formula & space group & method & volume [Å^3/atom] \\
\hline
AlGaInP₃ & P6₃mc, #186 & r²SCAN & 22 \\